We ran HSE06 on r²SCAN geometries on a 3C-SiC crystal (F-43m) with 1.5×10²¹ thallium atoms per cubic centimeter incorporated on 3.12% of its carbon sites (periodic neutral impurities, r2SCAN lattice of the undoped host, spin-orbit coupling neglected) (remark: not checked against measurements) and found that its calculated mean energy of the lowest majority-spin Tl p level in the gap (above the valence band edge) is 1.32 eV, its calculated bottom of the lowest majority-spin Tl p level in the gap (above the valence band edge) is 1.32 eV, its calculated top of the lowest majority-spin Tl p level in the gap (above the valence band edge) is 1.32 eV, its filling of the lowest majority-spin Tl p level in the gap is 100 % and its share on Tl of the lowest majority-spin Tl p level in the gap is 32 %.